Calculated properties

With PBE, we obtain for the calcium hafnium zirconium sulfide Ca₂HfZrS₆ (R3) a V/N of 23.9 Å³ per atom.
Calculations on the gallium tantalum selenide GaTaSe₄ (P2/m) (uniaxial strain ε = +1.5% along [001]) with rev-vdW-DF2 yield a V/N of 23.9 Å³ per atom.
Calculations on MgAu₂Al intermetallic (P6₃/mmc) (uniaxial strain ε = -1% along [0001]) with PBE yield a V/N of 18.3 Å³ per atom.
With AM05, we obtain for C₂SiTa (P3m1) a V/N of 12.2 Å³ per atom.